Simulation summary

Compound	Space group	System	Theory	Remark	E_form [eV]
CaNi5Al7	No. 44	neutral antisite Al on the Ni sublattice (AlNi) (next to 6 Al and 4 Ni), 26-site supercell, all Δμ = 0 relative to the elemental phases	DFT-LDA	doubtful: it includes the strain energy of another functional's geometry	-0.32
Ba3GaO5	No. 140	neutral Ba vacancy defect (VBa) (8-fold site), 36-site supercell, all Δμ = 0 relative to the elemental phases	OFR2	doubtful: it includes the strain energy of another functional's geometry	8.64
Sr3Mg9Zn2	Immm	neutral Mg-on-Zn antisite, 42-atom cell, from the pure elements	GGA-PBEsol	-	0.21
Mg4Pt2Ag	No. 166	neutral Ag vacancy defect (VAg), 28-site supercell, all Δμ = 0 relative to the elemental phases	PET-MAD-S 1.6 (machine-learned potential)	-	0.55
SrPdAu4	No. 187	neutral Au vacancy defect (VAu) (6-fold site), 36-site supercell, all Δμ = 0 relative to the elemental phases	r2SCAN+rVV10	-	0.76
Ra2ScWO6	No. 225	neutral antisite W on the Sc sublattice (WSc), 40-site supercell, all Δμ = 0 relative to the elemental phases	r2SCAN meta-GGA	-	6.03
ordered AlAs0.25Sb0.75	No. 121	neutral As vacancy defect (VAs), 32-site supercell, all Δμ = 0 relative to the elemental phases	HSE06 hybrid DFT	doubtful: it includes the strain energy of another functional's geometry	4.33
Na4CoO4	No. 2	neutral O vacancy defect (VO) (site 3 of 4), 36-site supercell, all Δμ = 0 relative to the elemental phases	N12	not the ground state; doubtful: it includes the strain energy of another functional's geometry	2.70
W2SnS4Se2	-	neutral antisite Sn on the Se sublattice (SnSe) (8-fold site) in a sheet, 27-site supercell, all Δμ = 0 relative to the elemental phases	PET-OMAD-S (machine-learned potential)	-	1.72
LaZnSi	I41md	neutral H interstitial, 30-atom cell, from the pure elements	r2SCAN+D3(BJ)	-	-0.86
ZrMnPt2	No. 139	neutral antisite Pt on the Zr sublattice (PtZr), 32-site supercell, all Δμ = 0 relative to the elemental phases	vdW-DF2	doubtful: it includes the strain energy of another functional's geometry	1.23
Sc3Ag4Ge2	No. 157	neutral antisite Ag on the Sc sublattice (AgSc), 27-site supercell, all Δμ = 0 relative to the elemental phases	r2SCAN+SOC	doubtful: it includes the strain energy of another functional's geometry	2.51
AgCu2	No. 227	neutral antisite Cu on the Ag sublattice (CuAg), copper-rich, 48 atoms/cell	r2SCAN+SOC	-	0.61
MgIn2SnO6	No. 146	neutral Xe interstitial defect (Xe_i), 40-site supercell, all Δμ = 0 relative to the elemental phases	GGA-PBEsol	-	9.13
Sr2UCu2S5	No. 12	neutral Sr vacancy defect (VSr), 30-site supercell, all Δμ = 0 relative to the elemental phases	GGA-PBEsol	-	3.85
BaSO4	Pnma	neutral O vacancy (site 2 of 3), 48-atom cell, from the pure elements	r2SCAN+D3(BJ)	-	3.13